Calculated properties

According to r2SCAN+rVV10, SiH<sub>4</sub> on the chlorinated (-111) surface of monoclinic HfO<sub>2</sub>, carrying 2.3 terminal and 6.9 bridging Cl per nm² (coverage 0.76 per nm², intact) has a closest nonbonded contact between adsorbate Si and surface Cl of 3.62 angstrom and a largest-magnitude change in Si-H bond length on adsorption (signed) of 0.003 angstrom.